- Y-Ru-In-Sn compound Y3RuIn3Sn2 [P-62m]: DFT-r2SCAN ε′(633 nm) 11, absorptive part ε2 of the complex permittivity for 633 nm light 17
- chromium hafnium nitride CrHfN2 [I4_1/amd]: DFT-r2SCAN ε′(633 nm) -1.5, absorptive part ε2 of the complex permittivity for 633 nm light 3.3
- Ca-Ag-Al compound CaAg7Al5 [Imm2]: DFT-r2SCAN ε′(633 nm) -12, absorptive part ε2 of the complex permittivity for 633 nm light 23
- copper germanide Cu5Ge2 [R3m]: DFT-r2SCAN ε′(633 nm) -5.9, absorptive part ε2 of the complex permittivity for 633 nm light 5.4
- Zr-Pt-Zn-In compound Zr3Pt3ZnIn2 [Amm2]: DFT-r2SCAN ε′(633 nm) 8.2, absorptive part ε2 of the complex permittivity for 633 nm light 29
- strontium silver phosphide Sr2Ag6P5 [I4/mmm]: DFT-r2SCAN ε′(633 nm) 5.4, absorptive part ε2 of the complex permittivity for 633 nm light 8.5
- barium zinc silicide Ba3Zn2Si4 [C2/m]: DFT-r2SCAN ε′(633 nm) 8.4, absorptive part ε2 of the complex permittivity for 633 nm light 12
- Ni-Rh-Pt compound Ni2RhPt [I4/mmm]: DFT-r2SCAN ε′(633 nm) -19, absorptive part ε2 of the complex permittivity for 633 nm light 27
- Pt-Ag compound Pt5Ag6 [C2/m]: DFT-r2SCAN ε′(633 nm) -8.6, absorptive part ε2 of the complex permittivity for 633 nm light 19
- Ca2InSn2 [P4/mbm]: DFT-r2SCAN ε′(633 nm) 1.9, absorptive part ε2 of the complex permittivity for 633 nm light 18
- mercury selenide HgSe [Pm-3n]: r²SCAN+rVV10 ε′(633 nm) 6.6, absorptive part ε2 of the complex permittivity for 633 nm light 5.7
- Au2 Cu1 Mg2 Sc2 Zn1 [P-4m2]: DFT-r2SCAN ε′(633 nm) -6.2, absorptive part ε2 of the complex permittivity for 633 nm light 7.1
- uranium tin nitride USnN [P4/nmm]: DFT-r2SCAN ε′(633 nm) -2.3, absorptive part ε2 of the complex permittivity for 633 nm light 18
- barium ruthenium iridium silicide Ba2RuIrSi2 [P-4m2]: r²SCAN+rVV10 ε′(633 nm) 2.0, absorptive part ε2 of the complex permittivity for 633 nm light 8.3
- silver gold fluoride Ag4AuF [P4/mmm]: DFT-r2SCAN ε′(633 nm) -7.8, absorptive part ε2 of the complex permittivity for 633 nm light 14
- BaCu3Zn [P21/m]: DFT-r2SCAN ε′(633 nm) -8.7, absorptive part ε2 of the complex permittivity for 633 nm light 13
- scandium nickel copper boride ScNi3CuB [P6/mmm]: DFT-r2SCAN ε′(633 nm) -9.5, absorptive part ε2 of the complex permittivity for 633 nm light 17
- silver antimonide AgSb [C2/m]: DFT-r2SCAN ε′(633 nm) 2.4, absorptive part ε2 of the complex permittivity for 633 nm light 11
- Y-Pt compound Y5Pt6 [Cmmm]: DFT-r2SCAN ε′(633 nm) 6.7, absorptive part ε2 of the complex permittivity for 633 nm light 14
- antiperovskite Sr3SnO [Pm-3m]: r²SCAN+rVV10 ε′(633 nm) 8.7, absorptive part ε2 of the complex permittivity for 633 nm light 7.9
- S1 Sb1 [P-3m1]: r²SCAN+rVV10 ε′(633 nm) 23, absorptive part ε2 of the complex permittivity for 633 nm light 15
- Sc-Pt-Al compound ScPt4Al3 [R-3m]: DFT-r2SCAN ε′(633 nm) -9.9, absorptive part ε2 of the complex permittivity for 633 nm light 15
- titanium silicide Ti3Si4 [Cmcm]: DFT-r2SCAN ε′(633 nm) 2.7, absorptive part ε2 of the complex permittivity for 633 nm light 23
- Sr-Rh-Pd compound Sr6RhPd [C2/m]: r²SCAN+rVV10 ε′(633 nm) -6.0, absorptive part ε2 of the complex permittivity for 633 nm light 9.0